First-principles data

When ordered Sc$_{0.5}$In$_{0.5}$N [Cm] is calculated with r2SCAN, the lowest zone-center optical phonon frequency (negative if imaginary) is 100.8 1/cm.